Simulation summary

According to transition-state theory on rev-vdW-DF2//r2SCAN+rVV10, the reaction O-H* + Ru(EtCp)2 → O-Ru(EtCp)* + EtCpH (Ru(EtCp)2 = bis(ethylcyclopentadienyl)ruthenium) at a full inhibitor layer of acetylacetone (enol) (bound by Hacac + OH* → C5H7O2* + H2O; 3.0 per nm²) on hydroxylated m-ZrO2(-111) surface (4.5 bridging OH/nm²) (lateral cell area 1.33 nm², under 10 Pa of gas) (remark: not checked against measurements; from a constrained structure, not a true saddle; the final products' energy is unknown; with estimated vibrations) has a log10 of the net rate per site in s⁻¹ at 150 °C, ignoring competing reactions of -61.1, a log10 of the net rate per site in s⁻¹ at 250 °C, ignoring competing reactions of -49.8 and a log10 of the net rate per site in s⁻¹ at 350 °C, ignoring competing reactions of -42.1.
At the r2SCAN+rVV10 level, the reaction O-WF5* + H2O → O-WF4(OH)* + HF (co-reactant's ligand exchange; following O-H* + WF6 → O-WF5* + HF; the grafted W is bonded to one O of the surface) on SiO2(101) surface (α-cristobalite) bearing 4.9 OH/nm² as single silanols (cell cross-section 1.63 nm² parallel to the surface) shows a TS distance between the W and O atoms that become bonded of 1.96 Å, a TS distance between the H and O atoms that become bonded of 1.01 Å, a TS distance between the H and F atoms that become bonded of 1.09 Å, a transition-state interatomic distance of the O–H bond broken in the reaction, smaller of two values of 1.26 Å, a transition-state interatomic distance of the O–H bond broken in the reaction, larger of two values of 1.59 Å and a TS bond length of the W–F bond that is cleaved of 2.21 Å.
According to rev-vdW-DF2, the reaction N2H4* + F* → NH2NH* + HF* on Mo(110) precovered with 10.7 F per nm² (1.12 nm² cell) (remark: this method missed its lab check on clean surfaces' barriers; the layer has a lower arrangement that the search missed; the layer rearranges into a higher form than its reference, and a lower one may exist) has an ETS(covered) − ETS(clean), both relative to the gas phase of 0.28 eV.
According to ωB97X-D3(BJ), gaseous Mn(allyl)2⁺ (quintet, rearranged, cation of: bis(allyl)manganese) has a net Hirshfeld charge on the Mn atom of 0.55 e and an integrated spin density on the Mn atom (Hirshfeld partitioning) of 4.06.
At the DFT (PBEsol) level, perovskite BaTiO3 with 1 Y and 1 Ta both substituting for Ti per 8 formula units (lowest-energy config. found, zero-stress cell, s.g. Cm, pc axes a ≤ b ≤ c, monodomain, const. strain, 0 K) (remark: the same calculation in r2SCAN+rVV10 missed its lab check; the cell is polar, so this may be a frozen ferroelectric's response) shows an average total (electronic + ionic) dielectric constant of 55.4, a static k-value in the a direction of 69.9, a static εr along b of 69.9 and a c-axis static dielectric constant of 26.5.
According to DFT (PBEsol), yttrium-doped tetragonal Hf0.5Zr0.5O2 (space group P42/nmc) with Y on 12.5% of its cation sites and compensating vacancies on 3.12% of its O sites (lattice-matched to the polar phase's (111) plane under -2% biaxial strain, own minimum-energy orientation, cation disorder from a single Hf14Zr14Y4O62 SQS) (remark: not checked against measurements) has a smallest pseudocubic lattice constant of 5.079 Å, a second-longest pseudocubic lattice parameter of 5.106 Å and a max(apc, bpc, cpc) of 5.120 Å.
According to DFT (r2SCAN), Ir (iridium) (space group Fm-3m) (tensile loading in the [100] direction, uniaxial stress state) (remark: past the first instability in r2SCAN) has a volumetric strain at a tensile strain of 12.5% of 6.3 %, a volumetric strain at a tensile strain of 15% of 7.6 %, a volumetric strain at a tensile strain of 17.5% of 8.7 %, a volumetric strain at a tensile strain of 20% of 10.0 %, a volumetric strain at a tensile strain of 22.5% of 11.3 % and a volumetric strain at a tensile strain of 25% of 12.5 %.
At the r2SCAN-D4/SMD//B3LYP-D4 level, Si–Ge bond cleavage in SiHF2-GeH3 (a cluster model of SiGe) by HF2⁻ in aqueous solution (associative pathway, 3 additional explicit waters, etchant concentration 1 mol/L) (remark: this method missed its lab check) shows a Gibbs energy ΔG of the post-reactive complex relative to the reactants at infinite separation (25 °C) of -125.1 kJ/mol.
According to r2SCAN-D4//ωB97X-D3(BJ), gaseous In(NEtMe)2 (name: bis(ethylmethylamido)indium) (remark: not checked against measurements) has an IP_vert of 6.55 eV, an EA_v of 1.26 eV, an EA_adiab of 1.83 eV and a vertical electron detachment energy of the anion of 1.92 eV.
At the detailed balance with unit sticking on optB88-vdW//rev-vdW-DF2 level, BHCl2 adsorbed on Rh(211) (remark: the same calculation in rev-vdW-DF2 missed its lab check on binding energies; some starts fell apart, so it may be short-lived) shows a log10 k_des (s⁻¹) at 200 °C of -3.7, a log10 k_des (s⁻¹) at 300 °C of -0.1 and a log10 k_des (s⁻¹) at 400 °C of 2.3.
According to r2SCAN+rVV10 on rescaled r2SCAN geometries, vacancy-trapped boron in W (wolfram) (space group Im-3m) (B coordinated by 5 W, vacancy formation energy included, B from B2H6 releasing H2) (remark: not checked against measurements) has a heat of solution without zero-point correction of 2.98 eV and an impurity solution energy after r2SCAN zero-point correction of 2.60 eV.
At the r2SCAN+rVV10 level, a 2-atom Ni cluster on Ta(110) (lowest flat-lying form) shows a minimum intra-cluster Ni-Ni bond length of 2.59 Å, a shortest interatomic distance to Ta in the surface of 2.42 Å, a total Bader charge of the cluster of -1.22 e, a net Hirshfeld spin moment of the cluster of 0.0 μB and a metal–support adhesion energy of the whole cluster, with the free cluster held in its adsorbed shape (positive if bound) of 8.38 eV.
According to DFT (r2SCAN), A15 V3Ir (crystal structure from r2SCAN) has a mean Fermi velocity vF of 4.46 ×10⁵ m/s.
According to a collision-limit estimate on PBE0-D3(BJ), the gas-phase reaction AsMe2Ph → AsMe2 + Ph (remark: not checked against measurements) has an upper-bound log10 k(p→∞) at 200 °C, with k in s⁻¹ of -14.5, an upper-bound log10 k(p→∞) at 300 °C, with k in s⁻¹ of -8.6 and an upper-bound log10 k(p→∞) at 400 °C, with k in s⁻¹ of -4.4.
At the LAK + defect scattering theory level, Se on Nb's site in Nb (space group Im-3m) shows a dilute-limit defect resistivity per at.% of 5.90 μΩ cm per at.%.
According to r2SCAN+rVV10//rev-vdW-DF2, CH2CH* → C2H2* + H* on the Si-terminated NiSi2(111) surface (remark: the same calculation in rev-vdW-DF2 missed its lab check) has an activation energy from the adsorbed reactant of 1.49 eV.